Computed values

When the (010) face of ordered Cd0.5Zn0.5S (space group Pna21, no. 33) (11.9 Å thick layer) is calculated with HSE, the VBM depth below vacuum is 6.75 eV.
We ran r²SCAN on the (110) face of LiCl (space group P42/mnm, no. 136) (11.6 Å thick layer) and found that its VBM depth below vacuum is 6.17 eV.
When the (100) face of KLi2Sb (space group Pmmn, no. 59) (14.2 Å thick layer) is calculated with r2SCAN+rVV10, the VBM depth below vacuum is 3.96 eV.
When the (11-20) face of LaTlSeTe (space group R3m, no. 160) (8.9 Å thick layer) is calculated with HSE12s+SOC, the VBM depth below vacuum is 4.78 eV.
When the (100) face of ordered Si0.5Sn0.5 (space group Pmna, no. 53) (8.3 Å thick hydrogen-passivated film) is calculated with GGA-PBEsol, the VBM depth below vacuum is 4.53 eV.
When the (101) face of Ca4InSb (space group P4/mmm, no. 123) (17.2 Å thick layer) is calculated with r2SCAN+SOC, the VBM depth below vacuum is 2.43 eV.
We ran r²SCAN on a 2D slab of HfPt2Se3Te3 (space group Cm, no. 8) (2L) and found that its VBM depth below vacuum is 4.80 eV.
We ran HSE on the (10-10) face of MgAgCl3 (space group P-31m, no. 162) (11.4 Å thick layer) and found that its VBM depth below vacuum is 8.23 eV.
We ran HSE12s on a neutral copper vacancy defect (Vac_Cu) in a sheet of Cu2SnCl6 (supercell size: 36 atoms) (remark: doubtful) and found that its VBM depth below vacuum is 6.94 eV.
When the (100) face of ordered Mg0.6Hg0.4Se (space group I-4m2, no. 119) (4.3 Å thick layer) is calculated with MS1, the VBM depth below vacuum is 5.55 eV.
We ran r2SCAN+D3(BJ) on the (10-10) face of YSeF (space group P63/mmc, no. 194) (10.5 Å thick layer) and found that its VBM depth below vacuum is 6.58 eV.
We ran r²SCAN on the (100) surface of YHOSe (space group P21/m) (15.4 Å film) and found that its VBM depth below vacuum is 5.45 eV.
When a neutral S-on-Ga antisite (next to 1 Ga, 2 S and 1 Se) in a sheet of Ga2SeS (32-atom cell) is calculated with r²SCAN (remark: doubtful), the VBM depth below vacuum is 5.85 eV.
We ran HSE on the (001) face of Ag2S (space group P212121, no. 19) (10.6 Å thick layer) and found that its VBM depth below vacuum is 5.97 eV.
We ran r2SCAN+D3(BJ) on a 2D slab of ordered HfS0.5Se1.5 (space group P21/m, no. 11) (2L) and found that its VBM depth below vacuum is 5.99 eV.
We ran GGA-PBEsol on a neutral selenium antisite on the sulfur site (Se_S) (site 1 of 9) in a sheet of ordered W0.4Mo0.6S1.8Se0.2 (supercell size: 30 atoms) (remark: doubtful) and found that its VBM depth below vacuum is 5.63 eV.
When the (010) face of Sc4BBr3Cl2 (space group C2/m, no. 12) (3.6 Å thick layer) is calculated with HSE, the VBM depth below vacuum is 3.36 eV.
When the (100) surface of BaGaAlTe4 (space group P4/nbm) (12.6 Å film) is calculated with GGA-PBEsol, the VBM depth below vacuum is 5.34 eV.
When the (001) face of TlIO4 (space group I41/a, no. 88) (12.6 Å thick layer) is calculated with HISS, the VBM depth below vacuum is 8.74 eV.
We ran GGA-PBEsol on the (11-20) surface of Cd3HgTe4 (space group P3m1) (4.6 Å film) and found that its VBM depth below vacuum is 5.44 eV.
When the (110) surface of Cs2LuAgF6 (space group Fm-3m) (6.4 Å film) is calculated with r²SCAN, the VBM depth below vacuum is 6.42 eV.
When the (110) face of GeTe2 (space group I-42d, no. 122) (12.4 Å thick layer) is calculated with BEEF-vdW, the VBM depth below vacuum is 5.17 eV.
When the (100) face of FrLiPo (space group P4/nmm, no. 129) (15.4 Å thick layer) is calculated with HSE12s+SOC, the VBM depth below vacuum is 3.43 eV.
We ran HSE on the (010) face of BiIn3Se6 (space group P21/m, no. 11) (6.2 Å thick layer) and found that its VBM depth below vacuum is 5.79 eV.